Computed values

Formula	Symmetry	Functional	Remark	E_mix (ref. YNbO4 and LaNbO4, both I41/a) [meV/atom]
tetragonal lanthanum yttrium niobium oxide (LaYNb2O8)	I-4, no. 82	DFT-PBEsol	doubtful: the cell and its end members may not have kept one structure	12.23